First-principles data

DFT (PBEsol) predicts that a substitutional Ta impurity at the B site (Ta<sub>B</sub>) in c-boron monophosphide (defect charge +2, Ta relaxes away from the ideal site) (remark: from a small supercell, whose images affect the defect strongly) has a Ta–P distance for the 3 nearest P atoms among the neighbors of Ta and of its initial site of 2.28 angstrom, a longitudinal force constant between Ta and each of the 3 nearest P atoms neighboring it or its starting site of 18.7 eV/Å², a Ta–B distance for the 3 nearest B atoms among the neighbors of Ta and of its initial site of 2.53 angstrom, a longitudinal force constant between Ta and each of the 3 nearest B atoms neighboring it or its starting site of 2.6 eV/Å², a 4th shortest Ta···P contact distance among P atoms adjacent to Ta or to its initial position of 2.67 angstrom and a stretching constant k(Ta–P) for the 4th nearest P among atoms neighboring Ta or its starting site of 3.4 eV/Å².

hybrid DFT (HSE06) gives a substitutional Ta impurity at the Ga site (Ta<sub>Ga</sub>) in zincblende gallium(III) phosphide (#216) (charge-neutral, N↑ − N↓ = 2) (remark: from a small supercell, whose images affect the defect strongly) an interatomic separation r(Ta-P) for the 4 P atoms closest to Ta of 2.42 angstrom and a stretching force constant between tantalum and each of its 4 nearest phosphorus atoms of 10.3 eV/Å².